Simulation summary

| Crystal | Symmetry | Theory | Average volume per atom [Å3/atom] |
|---|---|---|---|
| Zn4Se2TeS | No. 38 | DFT-PBEsol | 23 |
| BaNbAg2Sb4 (barium niobium silver antimonide) | No. 99 | DFT (LDA) | 24 |